Calculated properties

[hybrid DFT (HSE06)] ordered In0.25Ga0.75N [Pm]: volume = 12.3 Å³/atom
[vdW-DF3-opt2] AlGaPd [F-43m]: volume = 17.3 Å³/atom
[r²SCAN+D3(BJ)] AsPO2F2 [P1]: volume = 15.3 Å³/atom
[r²SCAN+D3(BJ)] Mo6W [R-3m]: volume = 15.5 Å³/atom